## Ag7MnO12 (F-43m)
r²SCAN results
bulk modulus: 129 GPa